Computed values

| Formula | Space group | System | Theory | Remark | Result | experiment |
|---|---|---|---|---|---|---|
| BaHfAl4 | R3m | neutral missing hafnium atom, (111)-oriented, in-plane biaxial strain of +1%, supercell size 24 atoms | DFT-PBEsol | - | electronic density of states near the Fermi level (within about 0.4 eV) 0.626 states/eV per atom | - |
| CuAl3 | P4/mmm | - | DFT-PBE | - | mean carrier speed at the Fermi energy 11.13 10⁵ m/s | - |
| CsKAg4Cl4IBr | Pm | - | PW91 | - | electron band mass 0.46 m₀ | - |
| CdHgPI | Pmm2 | aluminum atom occupying a mercury lattice site, 12.5% Al-doped | DFT-PBEsol | - | calculated max. energy gap near E_F 0.893 eV; calculated highest occupied to lowest unoccupied eigenvalue gap 0.000 eV | - |
| (010)-oriented Al6As3SbP2 surface | Cm | 18.1 Å thick film | DFT-PBEsol | - | mean nearest-neighbour (NN) spacing 2.413 Å; film thickness (nucleus to nucleus) 16.70 Å; smallest interatomic separation 2.330 Å | - |
| YSc2GaAlN5 | Cm | - | DFT-PBE | doubtful: it includes the strain energy of another functional's geometry | heat of formation -1.24 eV per atom | - |
| Ga2AlP2Sb | Imm2 | neutral P interstitial, under -2.25% of biaxial strain in the (001) plane ({001} on the underlying tetragonal axes), 30-atom cell, from the pure elements | MACE-MPA-0+D3(BJ) (machine-learned potential) | - | defect formation energy 2.18 eV | - |
| (101)-oriented LaCo2Ge2 surface | I4/mmm | 11.4 Å thick film | revPBE | - | calculated energy band gap 0.00 eV | - |
| titanium dioxide(B) | C2/m | (001)-oriented surface, 12.5 Å thick film | LAK | - | electron affinity 4.16 eV | TiO2 (phase not stated): electron affinity 4 eV |
| Mg2Be4PN3 | Cm | - | DFT-PBE | doubtful: it includes the strain energy of another functional's geometry | excess enthalpy over a mechanical mixture of P-3m1 MgBe2N2 and P-3m1 MgBe2P2 191.3 meV/atom | - |
| copper gallium sulfide (CuGaS2) | Pmn21 | (100)-oriented surface, 5.7 Å thick film | PBE+D3 | - | ionization potential 5.34 eV | - |
| Cd5HgS6 | Cm | neutral missing cadmium atom (site 3 of 5), 24-atom simulation cell | DFT-PBEsol | - | avg. 1NN radial relaxation around the defect (+ outward, − inward) -0.090 Å; max. displacement of host atoms 0.133 Å | - |
| In2AlSb2As | P3m1 | (11-20) surface, 11.1 Å film | DFT-PBEsol | - | electron affinity 4.14 eV | - |
| PbCdSeTe | R3m | neutral Te vacancy, under +3% of biaxial strain in the (0001) plane (on the ordered crystal's own axes), 28-atom cell | DFT-PBEsol | - | avg. 1NN radial relaxation around the defect (+ outward, − inward) -0.133 Å; max. displacement of host atoms 0.514 Å | - |
| MgPb3 | P-6m2 | - | PET-OMAD-S (machine-learned potential) | - | average volume per atom 28.0 Å3/atom | - |
| CdAsSe3 | R-3 | - | rVV10 | - | K_0 31 GPa | - |